Calculated properties

With HSE06, we obtain for tetragonal Nb5Si3 (I4/mcm) (+3% uniaxial strain along [100]) a DOS within ~0.4 eV of EF of 0.335 states/eV per atom, an E_strain of 15.40 meV/atom and a uniaxial normal stress (compression negative) of 10.13 GPa.
Calculations on monoclinic La5Si2O12 (C2/m) with BLYP yield a DOS within ~0.4 eV of EF of 0.549 states/eV per atom.
With r²SCAN+rVV10, we obtain for Hf4TiSe5Te5 (P3m1) (+0.75% uniaxial strain along [1-100]) a DOS within ~0.4 eV of EF of 0.264 states/eV per atom, an E_strain of 0.295 meV/atom and a uniaxial normal stress (compression negative) of 0.594 GPa.
Calculations on hexagonal SrRh6Sn3As (P-6m2) (+6.75% shear strain between [11-20] and [1-100]) with PBEsol yield a DOS within ~0.4 eV of EF of 0.451 states/eV per atom, an E_strain of 15.45 meV/atom and a shearing stress of 4.171 GPa.
With HISS, we obtain for hexagonal ordered SrNi2Mg1.5Zn1.5 (P6/mmm) a DOS within ~0.4 eV of EF of 0.378 states/eV per atom.
With r2SCAN, we obtain for triclinic CoNiV4Se8 (P-1) (at 10 GPa) a DOS within ~0.4 eV of EF of 0.620 states/eV per atom.
Calculations on CeNiMg3Al (Cmcm) with HSE06 (remark: doubtful: it relaxed to a cell whose proportions differ from the given one's by over 8%) yield a DOS within ~0.4 eV of EF of 0.582 states/eV per atom, a spin polarization P close to the Fermi level of -1.18 % and a largest local spin magnetic moment μ_spin of 1.144 μB.
With PBEsol, we obtain for tetragonal CoPtNi3Al5 (I4mm) (+3% biaxial strain in the (001) plane, other dimensions held) a DOS within ~0.4 eV of EF of 0.537 states/eV per atom, an E_strain of 23.16 meV/atom and an average in-plane stress (tensile positive) of 9.574 GPa.
Calculations on monoclinic Co2Au10InSn3 (Cm) (no spin) with TM yield a DOS within ~0.4 eV of EF of 0.574 states/eV per atom.
Calculations on Ga8C4S2TeSe (Imm2) (on the lattice of Sc8C4S2TeSe) with HISS yield a DOS within ~0.4 eV of EF of 0.122 states/eV per atom.
Calculations on monoclinic La4PtSeS2 (P2/m) with MS0 yield a DOS within ~0.4 eV of EF of 0.652 states/eV per atom.
Calculations on monoclinic NbPt3 (P21/m) (at 15 GPa) with revTPSS yield a DOS within ~0.4 eV of EF of 0.494 states/eV per atom.
Calculations on cubic In3S4 (Fd-3m) with WC yield a DOS within ~0.4 eV of EF of 0.332 states/eV per atom.
With r2SCAN, we obtain for Cu4PbSiS4Se2 (Cm) (-2.4% biaxial strain in the (001) plane) a DOS within ~0.4 eV of EF of 0.318 states/eV per atom, an E_strain of 8.427 meV/atom and an average in-plane stress (tensile positive) of -2.798 GPa.
Calculations on orthorhombic ordered SrBaSi0.5Ge0.5 (Imma) with PBEsol yield a DOS within ~0.4 eV of EF of 0.481 states/eV per atom.
With r2SCAN, we obtain for Ta3WTi2C6 (P-3m1) (-0.5% uniaxial strain along [11-20]) a DOS within ~0.4 eV of EF of 0.314 states/eV per atom, an E_strain of 0.401 meV/atom and a uniaxial normal stress (compression negative) of -2.586 GPa.
Calculations on hexagonal MgCdCu3Ga (P63mc) with WC yield a DOS within ~0.4 eV of EF of 0.194 states/eV per atom.
With HISS+SOC, we obtain for monoclinic Pd2AlGe (P21/c) (on the lattice of Pd2AlSn) a DOS within ~0.4 eV of EF of 0.248 states/eV per atom.
Calculations on monoclinic Pt16BiP (C2/m) with PBEsol yield a DOS within ~0.4 eV of EF of 0.946 states/eV per atom, a polycrystalline shear modulus in the Voigt-Reuss-Hill approximation of 37.51 GPa, a Young's modulus E in the Hill approximation of 106.7 GPa, a νH of 0.422, an isotropic aggregate VP of 3.751 km s⁻¹ and a shear sound speed (polycrystalline) of 1.374 km s⁻¹.
With PBEsol, we obtain for monoclinic AuAgSi4P4 (P2/c) a DOS within ~0.4 eV of EF of 0.200 states/eV per atom.
Calculations on orthorhombic TiWRu3Co2Ni (I212121) with SCAN yield a DOS within ~0.4 eV of EF of 0.902 states/eV per atom.
With PBEsol, we obtain for monoclinic ordered Ti2InSn2.5Ge0.5 (Cm) a DOS within ~0.4 eV of EF of 0.481 states/eV per atom.
With vdW-DF-cx, we obtain for CuNiO2 (C2/m) a DOS within ~0.4 eV of EF of 0.541 states/eV per atom and a largest local spin magnetic moment μ_spin of 0.663 μB.
With PBEsol, we obtain for tetragonal Gd3TiO (P-4m2) (remark: doubtful) a DOS within ~0.4 eV of EF of 1.144 states/eV per atom and a largest local spin magnetic moment μ_spin of 6.851 μB.
Calculations on CaLa3Ni2Si2 (P1) with HSE06 yield a DOS within ~0.4 eV of EF of 0.546 states/eV per atom.
With HSEsol, we obtain for triclinic Co2NiIr2Al5 (P-1) a DOS within ~0.4 eV of EF of 0.271 states/eV per atom.
Calculations on hexagonal LaRh6Ge4 (P-6m2) with TPSS yield a DOS within ~0.4 eV of EF of 0.414 states/eV per atom.
With rVV10, we obtain for W4Te7S (Pm) (-1.5% biaxial strain in the (001) plane) a DOS within ~0.4 eV of EF of 0.282 states/eV per atom, an E_strain of 5.791 meV/atom and an average in-plane stress (tensile positive) of -2.538 GPa.
Calculations on C8H6N2O2Te4 (P-1) (-3% biaxial strain in the (010) plane) with rVV10 yield a DOS within ~0.4 eV of EF of 0.095 states/eV per atom, an E_strain of 3.730 meV/atom and an average in-plane stress (tensile positive) of -1.498 GPa.
Calculations on orthorhombic ordered ScTe0.75Se0.25 (Cmmm) (Imma order with 42% unlike pairs) with WC yield a DOS within ~0.4 eV of EF of 0.646 states/eV per atom.
Calculations on monoclinic ZrNb2VN4 (P2/m) (spins ferromagnetic) with r2SCAN yield a DOS within ~0.4 eV of EF of 0.426 states/eV per atom, a spin polarization P close to the Fermi level of 24.31 % and a largest local spin magnetic moment μ_spin of 1.941 μB.
With LDA, we obtain for trigonal WTiSi2C4 (P3m1) (P3m1 order with 30% unlike pairs) (remark: doubtful: the average over energy may be far from the value at the Fermi level itself, and can even change the other way) a DOS within ~0.4 eV of EF of 0.332 states/eV per atom.